Computed values

HfC (P63mc), neutral C vacancy (site 2 of 2), 32-atom cell, C-rich / PBEsol (remark: doubtful: it includes the strain energy of another functional's geometry) / formation energy: 2.07 eV
As1 P3 S12 Zr2 (Pm, #6) / PBEsol / electron effective mass m*: 0.76 mₑ
HfZr2Ti3NiAl2 (Amm2) / SevenNet-0 (machine-learned potential) / bulk modulus: 101 GPa
nickel palladium silicide (NiPdSi₂) (Pmn2₁, #31), (100)-oriented surface, 10.2 Å film / PET-OMat-S (machine-learned potential) / surface formation energy: 1.35 J/m2
D03 TaW₃ / EAM (force field) / bulk modulus: 278 GPa
cesium thallium lead fluoride (CsTlPb₂F₆) (R3, #146), neutral lead vacancy defect (site 1 of 2), 30-atom cell, from the pure elements / AM05 / formation energy: 4.18 eV
C1 Hf3 N2(001) (Immm, #71), 14.5 Å film / r2SCAN / surface formation energy: 2.70 J/m2
Nb2W2S7Se (Pm) / PBE+D3(BJ) / a-axis length: 5.624 angstrom / lattice parameter b: 3.242 angstrom / c lattice constant: 12.04 angstrom
MnP-type platinum silicide(001), 6.0 Å film / PBE / workfunction: 4.70 eV; vs measured: PtSi (Pnma): work function = 5.4 eV (approximate mid-value of reported values)
tantalum zirconium sulfide (TaZrS₄) (P2/m, #10), neutral antisite tantalum on the zirconium sublattice, 24-atom cell / PBE+D3(BJ) / D(E) averaged from about 0.4 eV below to about 0.4 eV above EF: 0.400 states/eV per atom
Pb3 S1 Se1 Te1 (P3m1, #156) / r2SCAN (remark: doubtful: it includes the strain energy of another functional's geometry) / E_f: -0.60 eV/atom
CoSbS (cobalt antimony sulfide) (P2₁3, #198), (001)-oriented surface, 8.6 Å film / PBEsol / mean nearest-neighbor separation: 2.265 angstrom / distance between the top and bottom atomic planes of the slab: 7.273 angstrom / minimum interatomic distance: 2.142 angstrom
zinc-blende indium phosphide(110) (F4̄3m, #216), 6.3 Å film / PET-OMat-S (machine-learned potential) / surface formation energy: 0.62 J/m2; vs measured: surface energy = 0.86 J/m² (single crystal, (110) face, indentation bend fracture)
K2PtCl6-type rubidium hexachlorotellurate(111), 6.1 Å film / LDA / E_vac − E_CBM: 3.73 eV
C1 Ge4 Si3 (Pm, #6), antimony incorporated on the germanium sublattice (site 2 of 4), 12.5% Sb / PBE / a-axis length: 6.664 angstrom / lattice parameter b: 3.854 angstrom / c lattice constant: 6.593 angstrom / ⟨d⟩ from the doped site to its 4 NNs: 2.610 angstrom / per-atom volume change ΔV/V0: 3.487 %
ordered Al₀.₂₅In₀.₅Ga₀.₂₅P₀.₇₅As₀.₂₅ (P1, #1) / PBEsol / formation energy referenced to the Cm phases of In₃GaP₃As and Al₃GaP₃As: 6.855 meV atom⁻¹
Ag-Cu-Sn compound AgCu₂Sn, (100)-oriented film, about 9 Å thick (on the ordered crystal's own axes), with In for the outermost Sn / PBEsol / workfunction: 4.65 eV
cesium potassium tin chloride (CsKSnCl₆) (F4̄3m, #216) / PET-OMAD-S (machine-learned potential) / E_f: -1.54 eV/atom
Mn-Fe-Ni compound MnFe₂Ni (P4/mmm, #123) / PBEsol / D(E) averaged from about 0.2 eV below to about 0.2 eV above EF: 1.721 states/eV per atom / mean Fermi speed: 2.518 10⁵ m/s / largest local spin magnetic moment μ_spin: 0.000 Bohr magnetons
tin titanium sulfide (SnTiS₄) (P3̄m1, #164), vanadium incorporated on the titanium sublattice, 1 in 4 / r2SCAN+D3(BJ) / substitution energy E_sub: 1.86 eV
hafnium molybdenum silicide (HfMoSi) (Pnma, #62) / PBEsol / a-axis length: 6.912 angstrom / lattice parameter b: 3.461 angstrom / c lattice constant: 8.138 angstrom / theoretical density: 10.32 g/cc / mean nearest-neighbor separation: 2.568 angstrom / minimum interatomic distance: 2.496 angstrom
FeSbO₄ (iron antimonate) (Cmmm, #65), fluorine incorporated on the oxygen sublattice (next to 1 Fe and 2 Sb), 1 in 16 / r2SCAN / a-axis length: 6.417 angstrom / lattice parameter b: 6.752 angstrom / c lattice constant: 3.128 angstrom / ⟨d⟩ from the doped site to its 3 NNs: 2.169 angstrom / per-atom volume change ΔV/V0: 1.711 %
vanadium tungsten silicide (VWSi) (P6̄2m, #189) / PET-OMat-S (machine-learned potential) / elastic constant C44: 93.10 GPa / highest Γ-point phonon frequency of the simulation cell: 483.3 1/cm / Poisson's ratio from the Hill-averaged bulk and shear moduli: 0.309 / longitudinal sound velocity vl (polycrystalline): 5.784 km/s / speed of sound (shear waves, polycrystal): 3.039 km/s / elastic Debye temperature θD: 417.5 K
C3 Ge2 Si4 Sn1(112̄0) (P3m1, #156), 5.2 Å film / PBEsol / D(E) averaged from about 0.2 eV below to about 0.2 eV above EF: 0.280 states/eV per atom